DFT results

Crystal; Symmetry; Functional; Shear elastic modulus [GPa]; Young's modulus (Y) [GPa]; lab value
CoNi2Ga4; I4/mmm; DFT-r2SCAN; 65; 170; -
Ir2CsAs2; I4/mmm; DFT-r2SCAN; 41; 100; -
Al3SrSi; P4/nmm; DFT-r2SCAN; 28; 72; -
Ir2MnTi; Fm-3m; DFT-r2SCAN; 106; 277; -
Co3Ni; Pmma; DFT-r2SCAN; 99; 260; -
Sr3ZrSi2O9; P21/c; DFT-r2SCAN; 53; 136; -
Zr4LuLa2S10; C2/m; DFT-r2SCAN; 49; 124; -
FeSi-type osmium monosilicide; -; DFT-r2SCAN; 88; 234; -
MoSi2N4; R3m; r2SCAN+rVV10; 87; 213; -
TaHfLaO6; Pna2_1; DFT-r2SCAN; 85; 218; -
Al6Co8Y9Lu; Pm; DFT-r2SCAN; 38; 96; -
Ba7Ca8Ni(O2)16; P1; DFT-r2SCAN; 36; 95; -
Sn2CuS4; P4_332; r2SCAN+rVV10; 26; 69; -
Co3CsGe4; R-3m; r2SCAN+rVV10; 34; 81; -
InBi; P4/nmm; r2SCAN+rVV10; 17; 45; -
In7Pd16Y6; Fm-3m; DFT-r2SCAN; 37; 100; -
HfCu2CaO4; Pnnm; DFT-r2SCAN; 41; 112; -
Th3N3BrF2; R-3m; r2SCAN+rVV10; 32; 85; -
KBa7Sb3Te3; R3; r2SCAN+rVV10; 18; 45; -
Ti33GeSi14; F222; DFT-r2SCAN; 91; 222; -
Ni2Ca2Li; R-3m; DFT-r2SCAN; 13; 33; -
Cu2ZrScAs3; R3m; DFT-r2SCAN; 48; 126; -
MgLaSiO4F; C2/c; DFT-r2SCAN; 52.4; 138; -
FeNi2; Immm; DFT-r2SCAN; 85; 225; -
InPt2Pa; P2_1/m; DFT-r2SCAN; 31; 84; -
Al4NiGeO9; Cc; r2SCAN+U; 141; 354; -
Cu; Fm-3m; DFT-r2SCAN; 58; 154; shear modulus 46.4 GPa (polycrystal, 293 K, annealed electrolytic copper), Young's modulus 125 GPa (fcc)
Cd7RuAs16; I222; r2SCAN+rVV10; 20; 53; -
Cr3K2S6; C2/m; DFT-r2SCAN; 25; 65; -
Nb3AlO6; P6_322; DFT-r2SCAN; 132; 319; -
HfUC2; R-3m; DFT-r2SCAN; 126; 300; -
BaVO3; P1; r2SCAN+U; 71; 178; -